Simulation summary

Formula & Space group & Case & Method & Remark & Result \\
\hline
cubic Y2O3 & Ia-3 & Cu on Y's site, on the Y site with 6 O neighbours at a mean 2.28 Å, net spin 1 μB at charge -1 and 0 μB at charge -2 & r2SCAN & it has rearranged away from the named sites; such values missed their lab check & relaxation energy (charge -1, from the geometry of charge -2) 1.44 eV; Huang Rhys factor (charge -1, from the geometry of charge -2) 51; effective phonon energy (charge -1, along the -1/-2 configuration coordinate) 24 meV; relaxation energy (charge -2, from the geometry of charge -1) 1.47 eV; Huang Rhys factor (charge -2, from the geometry of charge -1) 57; effective phonon energy (charge -2, along the -1/-2 configuration coordinate) 22 meV \\
isolated Pt adatom on Cl-terminated Si(100)-(2×1) (one Cl per dimer atom) & - & - & r2SCAN+rVV10 & this method missed its lab check on metal adatoms; the adatom is metastable, as it's lower once it enters or rearranges the surface & adsorption energy from the free atom (negative if bound) -5.039 eV \\
amorphous In-Ga-Zn oxide (In:Ga:Zn = 2:1:1) & - & In atom (bonded to 5 O; 3.31 Å from the defect) at an O vacancy with one H 2.3 Å away (charge -1; as H on metal; the missing O was bonded to 1 In, 1 Ga and 1 Zn; the metals nearest to the vacant site are Ga at 1.6 Å, In at 1.8 Å, Zn at 2.6 Å, Zn at 2.9 Å and Ga at 3.4 Å) & r2SCAN & not checked against measurements; a learned potential made the glass; metals trap two of the electrons, and in HSE06 such forms are almost never as stable as charge +1; without the cell's charged background, about 0.2 eV higher per unit of positive charge; with the core hole its sign may differ & initial-state In 1s binding-energy shift (relative to its element's mean in the defect-free film) -0.01 eV; initial-state In 1s binding-energy shift (relative to the same atom without the defect) 0.02 eV \\
Sb diffusion along the Σ5 (210)[001] symmetric tilt grain boundary in fcc Rh & - & - & PBEsol & the same calculation in r2SCAN missed its lab check & segregation energy from its most stable site in bulk Rh (negative if bound) -0.80 eV \\
interstitial hydrogen in amorphous indium–gallium–tin–zinc oxide, In:Ga:Sn:Zn = 2:1:1:2 & - & 145-atom supercell, sample 3 & HSE06 (relaxed in HSE06) + transition-state theory with r2SCAN prefactors & a learned potential made the glass; the activation energy is too high, to judge by measurements on In-Ga-Zn oxides & activation energy of the defect's diffusivity (charge +1, 100 to 400 °C) 0.99 eV; log10 of the diffusivity's Arrhenius prefactor in cm²/s (charge +1, 100 to 400 °C) -1.6 \\
amorphous In-Ga-Zn-O (In:Ga:Zn = 1:2:1) & - & O atom (bonded to 1 In and 2 Ga; 2.88 Å from the defect) at interstitial H (charge -1; as H on metal; nearest metals Ga at 1.6 Å, Zn at 2.2 Å, Zn at 2.6 Å, Ga at 3.1 Å and Ga at 3.2 Å) & r2SCAN & such values missed their lab check; a learned potential made the glass; usually not the lowest form at this charge; includes a lasting rearrangement of the glass & quadrupole coupling C_Q of ¹⁷O 5.90 MHz; field-gradient asymmetry η 0.25 \\
tantalum diboride & #191 & added Cd atom, B-site kick-out, with the displaced B kept in the cell & r2SCAN & - & magnetic moment of Cd 0 μB; relaxation volume 28.8 Å³; shortest Cd-B distance 2.06 Å; shortest Cd-Ta distance 2.62 Å \\
amorphous InGaZnO$_4$ network & - & one Ne atom, most favorable site in one cell, center to nearest glass atom 1.12 Å before insertion, shortest contact after insertion 2.58 Å for Ne–O & r2SCAN on r2SCAN+rVV10 geometries & not checked against measurements; a learned potential made the glass; bonds of the glass change & solution energy (from the free gas, negative if bound) 0.62 eV \\